DFT results

When Cd2HfZrO6 (P4/mmm) (in the Pb2HfZrO6 lattice) is calculated with PBEsol, the ⟨d_NN⟩ is 2.228 Å and the mean bond length between the Cd site and its 12 nearest neighbours is 2.917 Å. When an atomically thin sheet of lithium tetrabromoaluminate (LiAlBr4) (in the LiAlCl4 lattice) is calculated with HSE06, the calculated band gap is 3.96 eV.